DFT results

Crystal & System & Functional & Remark & Result \\
\hline
hydroxylated bixbyite In$_2$O$_3$(111) substrate with 3.4 × 10¹⁴ bridging OH groups/cm² & surface In atom (bonded to 5 O; 1.5 Å below the adsorbate-free surface's top heavy atom) beside reacted Hf(NEtMe)4 (turned into C12H33HfN4 (with H from the slab, on O)), adsorbed at a surface density of 0.56 × 10¹⁴ per cm² & PBEsol ΔSCF on r2SCAN+rVV10 geometries & its lab check passed, but had no case like this; other products may be lower; less sure, as electrons probably drifted into a level that the hole pulls down & ΔE$_B$(In 3d5/2) relative to the substrate line 0.39 eV \\
bare InP(110) & surface In atom (bonded to 3 P, and to S of the adsorbate; 0.2 Å below the adsorbate-free surface's top heavy atom) beside the adsorbed product of the step H2S → SH* + H* (H2S dissociates at a bond to H), coverage 0.68 per nm² & HSE06 ΔSCF on r2SCAN+rVV10 geometries & its lab check passed, but had no case like this; the product may have lower forms & ΔE$_B$(In 3d5/2) relative to the substrate line -0.14 eV \\
α-cristobalite SiO$_2$ (101) with silanol number α$_{OH}$ = 4.9 nm⁻² (single silanols) & In atom (bonded to 2 C and Cl, and to O of the surface) of intact adsorbed InMe2Cl, adsorbed at a surface density of 0.61 × 10¹⁴ per cm² & r2SCAN ΔSCF on r2SCAN+rVV10 geometries & not checked against measurements & core-level In 3d5/2 binding-energy shift (relative to In bonded to 2 C and Cl in gaseous InMe2Cl) -0.84 eV; initial-state part of the In 3d5/2 shift (relative to In bonded to 2 C and Cl in gaseous InMe2Cl) -0.14 eV; final-state (screening) part of the In 3d5/2 shift (relative to In bonded to 2 C and Cl in gaseous InMe2Cl) -0.70 eV \\